formula  space group  system  functional  cell volume per atom [A^3/atom]
monoclinic ZnCdSSe  #6  +1% axial strain in the [010] direction  r2SCAN  24.1